Calculated properties

[r²SCAN] non-crystalline In-Zn oxide of metal composition In:Zn = 1:2, Zn atom (bonded to 4 O; 3.44 Å from the defect) at interstitial H (charge -1; as a hydroxyl; nearest metals In at 2.4 Å, Zn at 2.5 Å, Zn at 2.5 Å, In at 2.6 Å and Zn at 3.4 Å) (remark: such values missed their lab check; a learned potential made the glass; it may ionize in a larger cell; metals trap two of the electrons, and in HSE06 such forms are almost never as stable as charge +1): quadrupole coupling C_Q of ⁶⁷Zn = 13.9 MHz, field-gradient asymmetry η = 0.63
[HSE06 on r2SCAN geometries] a-In–Ga–Zn–O with cation ratio In:Ga:Zn = 1:4:1, Zn atom (bonded to 4 O; 3.66 Å from the defect) at interstitial H (charge -1; as H on metal; nearest metals Ga at 1.7 Å, Zn at 1.9 Å, Zn at 2.6 Å, Ga at 3.1 Å and Ga at 3.3 Å) (remark: such values missed their lab check; a learned potential made the glass; usually not the lowest form at this charge): quadrupole coupling C_Q of ⁶⁷Zn = 21.7 MHz
[LAK on r2SCAN geometries] non-crystalline Ga-Zn oxide of metal composition Ga:Zn = 1:5, Zn atom (bonded to 5 O at 1.98 to 2.16 Å), defect-free, melt-quenched sample 5 (remark: such values missed their lab check; a learned potential made the glass): quadrupole coupling C_Q of ⁶⁷Zn = 28.9 MHz
[HSE06 on r2SCAN geometries] amorphous InGaZnO4 of low density (4.75 g/cm³), Zn atom (bonded to 3 O; 3.60 Å from the defect) at an O vacancy with one H 3.0 Å away (charge -1; as H on metal; the missing O was bonded to 2 In and 1 Zn; the metals nearest to the vacant site are In at 1.4 Å, In at 2.4 Å, Zn at 2.6 Å, Ga at 3.1 Å and In at 3.7 Å) (remark: such values missed their lab check; a learned potential made the glass; metals trap two of the electrons, and in HSE06 such forms are almost never as stable as charge +1): quadrupole coupling C_Q of ⁶⁷Zn = 48.0 MHz